DFT results

PtPd2Zn in Pmmm by GGA-PBEsol -> heat of formation -0.31 eV atom⁻¹
RbCs3TeHI in I4mm by PBEsol+D3(BJ) -> heat of formation -1.05 eV atom⁻¹
AuCuBeSiSe4 in I-4 by GGA-PBEsol -> heat of formation -0.28 eV atom⁻¹
ordered InP0.8Sb0.2 in R3m by WC (remark: doubtful: it includes the strain energy of another functional's geometry) -> heat of formation -0.13 eV atom⁻¹
W2MoTa in Fm-3m by GGA-PBEsol -> heat of formation -0.07 eV atom⁻¹
ordered Zr0.5Ti1.5N in Imma by r²SCAN -> heat of formation -1.40 eV atom⁻¹
CsSbS2 in R3m by r²SCAN -> heat of formation -0.76 eV atom⁻¹
YNiSe in Amm2 by HSE -> heat of formation -1.24 eV atom⁻¹
Hf3Se2 in I4/mmm by rev-vdW-DF2 -> heat of formation -0.98 eV atom⁻¹
AgTaTe3 in Cmcm by BEEF-vdW (remark: doubtful: it includes the strain energy of another functional's geometry) -> heat of formation -0.17 eV atom⁻¹
NiO2F in C2221 by RPA@r2SCAN -> heat of formation -0.71 eV atom⁻¹
PbHf3C in Cmcm by r²SCAN -> heat of formation -0.61 eV atom⁻¹
La3YC8 in Immm by r²SCAN -> heat of formation -0.39 eV atom⁻¹
InZn2LaMg in I-4m2 by TM (remark: doubtful: the cell isn't fully relaxed) -> heat of formation -0.36 eV atom⁻¹
SnCdCuAgSe3S in P1 by r²SCAN -> heat of formation -0.44 eV atom⁻¹
InScRb2Br6 in R-3 by GGA-PBEsol -> heat of formation -1.66 eV atom⁻¹
MgY2ScN in P4/mmm by GGA-PBEsol -> heat of formation -0.82 eV atom⁻¹
Cs3Li2Br5 in Imm2 by LAK (remark: doubtful: it includes the strain energy of another functional's geometry) -> heat of formation -2.05 eV atom⁻¹
Sc2CsRbSe4 in P-6m2 by GGA-PBEsol -> heat of formation -1.60 eV atom⁻¹
Ti3Ir in Fm-3m by GGA-PBEsol -> heat of formation -0.54 eV atom⁻¹
Ge8SSe3Te4 in R-3m by PET-MAD-S 1.6 (machine-learned potential) -> heat of formation -0.06 eV atom⁻¹
YHfNO2 in I212121 by WC (remark: doubtful: it includes the strain energy of another functional's geometry) -> heat of formation -3.08 eV atom⁻¹
HgAg2GeSe3Te in Cm by PET-OMAD-S+D3(BJ) (machine-learned potential) -> heat of formation -0.06 eV atom⁻¹
H2Sn2SOI2 in Cm by r²SCAN (remark: doubtful: it includes the strain energy of another functional's geometry) -> heat of formation -0.66 eV atom⁻¹
RhRbSe2 in R3m by PET-OMAD-S (machine-learned potential) -> heat of formation -0.70 eV atom⁻¹
ordered Lu2Se1.5S1.5 in Pmc2_1 by rev-vdW-DF2 (remark: doubtful: it includes the strain energy of another functional's geometry) -> heat of formation -1.94 eV atom⁻¹
W2Ta2Se6TeS in Cm by HSE06+D3(BJ) -> heat of formation -0.75 eV atom⁻¹
ZrHfN2Se in C2/m by GGA-PBEsol -> heat of formation -1.73 eV atom⁻¹
Ga2Mo3VC2 in P3m1 by DFT-LDA (remark: doubtful: it includes the strain energy of another functional's geometry) -> heat of formation -0.30 eV atom⁻¹
Zn3Ga2O6 in R3m by r2SCAN+rVV10 -> heat of formation -1.85 eV atom⁻¹
Au3YB2 in P6/mmm by GGA-PBEsol -> heat of formation 0.08 eV atom⁻¹
SnScSbTe4 in R3m by rev-vdW-DF2 -> heat of formation -0.56 eV atom⁻¹